First-principles data

[r2SCAN+rVV10] AuGa₂AlAs₂Te₂ (001) (P-4m2): ionization potential = 5.19 eV
[r2SCAN+rVV10] Rb2CuAs (Cmcm), (100) surface: ionization potential = 1.44 eV
[r2SCAN] Tl₈HfMo₆O₂₄ (001) (C2/m): ionization potential = 6.07 eV
[r2SCAN] Fe3AlN4 (P-4m2), (114) surface: ionization potential = 4.45 eV
[r2SCAN] Bi2CdO4 (I4/mmm), (001) surface: ionization potential = 3.71 eV
[r2SCAN] Tm₂BeO₄ (210) (Pnma) (remark: 4f levels left out): ionization potential = 5.90 eV
[r2SCAN] KLa3S2F6 (P4mm), (110) surface: ionization potential = 5.71 eV
[r2SCAN] RbAsN₂ (010) (Cmce): ionization potential = 2.51 eV